| compound | symmetry | case | functional | remark | result |
|---|---|---|---|---|---|
| InAlO₃ | P6₃/mmc, hexagonal | Fᵢ⁰ defect, calculated in a cell of 30 atoms | PBE | - | total spin magnetic moment of the cell 1 Bohr magnetons; max. atomic spin moment m_s 0.175 Bohr magnetons |
| GaAlS₃ | C2/m, monoclinic | Ge_Ga defect, 16.7% Ge-doped | LDA | doubtful | total spin magnetic moment of the cell 0.500 Bohr magnetons; max. atomic spin moment m_s 0.099 Bohr magnetons |
| CZTS | I-4, tetragonal | Mn_Cu defect (site 2 of 2), 12.5% Mn doping, -0.8% biaxial strain in the (001) plane | SCAN | doubtful: the moment doesn't fit the electron count, so bands are partly filled on this k-mesh | total spin magnetic moment of the cell 4.392 Bohr magnetons; max. atomic spin moment m_s 4.169 Bohr magnetons |
| WMoS3Se | P3m1 | Bi substituting for S (site 2 of 3), 8.33% Bi | r2SCAN+rVV10 | - | total spin magnetic moment of the cell 1 Bohr magnetons; max. atomic spin moment m_s 0.229 Bohr magnetons |
| ordered GaSe₀.₅S₀.₅ | R3m, rhombohedral | Cl_S defect (site 1 of 2), 1-in-8 replacement | PBEsol+D3 | doubtful: the moment doesn't fit the electron count, so bands are partly filled on this k-mesh | total spin magnetic moment of the cell 0.595 Bohr magnetons; max. atomic spin moment m_s 0.033 Bohr magnetons |
| beta-H₂CdO₂ | - | V_Cd⁰ defect, calculated in a cell of 30 atoms | PBE+D3 | - | total spin magnetic moment of the cell 2 Bohr magnetons; max. atomic spin moment m_s 0.278 Bohr magnetons |
| Zn₃Si₂GeN₆ | P31m, trigonal | Al_Si defect, 1-in-6 replacement | r²SCAN | doubtful: the moment doesn't fit the electron count, so bands are partly filled on this k-mesh | total spin magnetic moment of the cell 0.582 Bohr magnetons; max. atomic spin moment m_s 0.103 Bohr magnetons |
| cubic STO | - | Ti_Sr⁰ defect, calculated in a cell of 40 atoms | PBEsol | doubtful | total spin magnetic moment of the cell 1.982 Bohr magnetons |
| InGa3S4 | P3m1 | Zn substituting for Ga (site 1 of 3), 1 in 12 | PBE+D3(BJ) | doubtful: the moment doesn't fit the electron count, so bands are partly filled on this k-mesh | total spin magnetic moment of the cell 0.562 Bohr magnetons; max. atomic spin moment m_s 0.052 Bohr magnetons |
| Ge₂SiN₄ | R3m, rhombohedral | Cr_Ge defect (4-fold site), 1-in-8 replacement | PBEsol | - | total spin magnetic moment of the cell 1.999 Bohr magnetons; max. atomic spin moment m_s 1.807 Bohr magnetons |
| ordered LiTa₀.₅Nb₀.₅O₃ | R3, rhombohedral | Sn_Nb defect, 1-in-4 replacement | LDA | - | total spin magnetic moment of the cell 0.967 Bohr magnetons; max. atomic spin moment m_s 0.062 Bohr magnetons |
| ordered Hf₀.₇₅Zr₀.₂₅O₂ | Pmm2, orthorhombic | V_Hf⁰ defect (site 2 of 2), calculated in a cell of 24 atoms | r²SCAN | - | total spin magnetic moment of the cell 4 Bohr magnetons; max. atomic spin moment m_s 0.744 Bohr magnetons |